First-principles data

compound	system	method	remark	result
W–O bond cleavage in WO₂(OH)-OWO₂OH (a cluster model of WO₃) by F⁻ in aqueous solution	microsolvated by 3 extra waters, 1 mol/L etchant, metal binds the entering ligand first	ωB97M-V/C-PCM//B3LYP-D4	this method missed its lab check; the change with temperature is unreliable; rough, as its top isn't a saddle; the metal has fewer neighbors than in many solids, so may react far more easily than its film; the metal may hold too few waters; ωB97M-V's barriers on metals are below measured ones; forms with a further bridge, which can be much lower, were left out	per-bond log10 TST rate (rate in s⁻¹) for 1 M etchant at T = 80 °C 8.9
Ga(OH)₂(H₂O)-AsH₂ + H₂O₂ reaction in water (Ga–As bond oxidation, cluster model of GaAs)	reactants plus 6 explicit H2O, etchant conc. 1 M, multistep oxidative route	ωB97M-V/C-PCM//B3LYP-D4	this method missed its lab check; the change with temperature is unreliable; probably too high, as this functional overestimates saddles with a long O-O bond; the metal has fewer neighbors than in many solids, so may react far more easily than its film; the metal may hold too few waters; ωB97M-V's barriers on metals are below measured ones	per-bond log10 TST rate (rate in s⁻¹) for 1 M etchant at T = 80 °C -4.4
aqueous cleavage of the Ge-O bond of Ge(GeH3)3-OGeH3 (a cluster model of germanium's native oxide) by acid hydrolysis with H3O⁺	3 additional explicit water molecules, 1 M etchant, associative mechanism	ωB97M-V/C-PCM//B3LYP-D4	this method missed its lab check; the change with temperature is unreliable; rough, as its top isn't a saddle	per-bond log10 TST rate (rate in s⁻¹) for 1 M etchant at T = 80 °C 3.9; per-bond log10 TST rate (rate in s⁻¹) for 1 M etchant at T = 160 °C 3.9
Si–Ge bond cleavage in SiH₂(GeH₃)-GeH₃ (a cluster model of SiGe) by OH⁻ in aqueous solution	1 additional explicit water molecule(s), etchant 1 mol/L, associative pathway	DLPNO-CCSD(T)/CBS//B3LYP-D4 plus ωB97M-V/SMD solvation	this method missed its lab check; the change with temperature is unreliable; with so few waters the barrier may be far off; ωB97M-V's barriers for Ge and SiGe are far above those from measured etch rates	per-bond log10 TST rate (rate in s⁻¹) for 1 M etchant at T = 80 °C 5.1
Si(OSiH₃)₂(OH)-OH + 2 HF reaction (aqueous, Si-O cleavage, SiO₂ cluster model)	with 3 extra water molecules treated explicitly, 1 mol L⁻¹ preassembled etchant, via an associative pathway	PBE0-D3(BJ)/SMD//B3LYP-D4	this method missed its lab check; the change with temperature is unreliable	decadic logarithm of the Eyring–Polanyi rate per bond in s⁻¹ at 80 °C with the pre-formed etchant complex at 1 mol dm⁻³ 1.4
aqueous-phase scission of the tin–oxygen bond in Sn(OH)₃-OSn(OH)₃ (a molecular model for SnO₂) by H₃PO₄	1 M etchant, no further explicit water, pathway beginning with the metal binding the incoming group	PBE0-D3(BJ)/SMD//B3LYP-D4	this method missed its lab check; the change with temperature is unreliable; the metal has fewer neighbors than in many solids, so may react far more easily than its film; the metal may hold too few waters; ωB97M-V's barriers on metals are below measured ones; forms with a further bridge, which can be much lower, were left out	per-bond log10 TST rate (rate in s⁻¹) for 1 M etchant at T = 80 °C 6.2; per-bond log10 TST rate (rate in s⁻¹) for 1 M etchant at T = 160 °C 7.4
aqueous scission of the gallium–oxygen bond in GaCl₂(H₂O)-OGa(OH)₂(H₂O) (a molecular model for Ga₂O₃) by HF in the presence of H₃O⁺	via initial addition of the incoming ligand to the metal, 1 M etchant as a preformed complex, 3 added explicit waters	ωB97M-V/C-PCM//B3LYP-D4	this method missed its lab check; the change with temperature is unreliable; rough, as its top isn't a saddle; the metal has fewer neighbors than in many solids, so may react far more easily than its film; the metal may hold too few waters; ωB97M-V's barriers on metals are below measured ones; forms with a further bridge, which can be much lower, were left out	decadic logarithm of the Eyring–Polanyi rate per bond in s⁻¹ at 80 °C with the pre-formed etchant complex at 1 mol dm⁻³ 8.8
the aqueous cleavage of the Si-Ge bond of SiH(GeH3)(OH)-GeH3 (a cluster model of SiGe) by acid hydrolysis with H3O⁺	3 further explicit waters, etchant at 1 mol/L, direct path with no adduct	r²SCAN-D4/SMD//B3LYP-D4	this method missed its lab check; the change with temperature is unreliable; probably too high, as the hydronium must stay beside the bond; ωB97M-V's barriers for Ge and SiGe are far above those from measured etch rates	per-bond log10 TST rate (rate in s⁻¹) for 1 M etchant at T = 80 °C -8.5; per-bond log10 TST rate (rate in s⁻¹) for 1 M etchant at T = 160 °C -6.6